1. CdMg2S2Te (Cmc2_1, #36): PET-OMat-S (machine-learned potential) formation energy -1.0 eV atom⁻¹